First-principles data

1. B at the Σ3 (111) symmetric tilt boundary about [1-10] in bcc Mo, interstitial, 2.91 solute atoms per nm²: r2SCAN nearest-neighbour B–Mo spacing (minimum) 2.16 Å, Bader charge on the boron solute -0.94 e, normal expansion relative to the clean grain boundary 0.18 Å